{"compound": "a-Si₃N₄ surface at coverages of 4.3 nm⁻² for NH₂ and 4.3 nm⁻² for NH", "system": "etch step (*N)2(*NH)SiF + HF(g) + HF(g) → (*N)2SiF2 + *NH2 + HF(g) (HF breaking the Si-N back bond (to *NH), with a second HF as the proton's relay), at the Si that starts bonded to F at 1.61, N at 1.70, N at 1.78 and N at 1.82 Å, whose 1.70 Å bond breaks, 1.16 nm² cell", "method": "r²SCAN+rVV10", "remark": "its edge-sharing tetrahedra may be unusually reactive; one patch of a glass that a learned potential made; one site of one small amorphous model; the path runs on past a lower adduct; the surface is metastable, as it has a lower form", "length of the new Si-F bond in the product [Å]": 1.65, "length of the new N-H bond in the product [Å]": 1.00}